Q: What does r2SCAN+rVV10 give for CuTe2Se2 in C2/c?
A: The occupation n_3d per Cu atom is 9.7, the Cu 3d-band center vs. E<sub>F</sub> (occupied states) is -2.54 eV, the occupation n_5s per Te atom is 1.9, the Te 5s-band center vs. E<sub>F</sub> (occupied states) is -11.35 eV, the occupation n_5p per Te atom is 3.9 and the Te 5p-band center vs. E<sub>F</sub> (occupied states) is -3.43 eV.

Task: estimate the DFT-r2SCAN result for UHSe in P-6m2.
Answer: volume 18.2 A^3/atom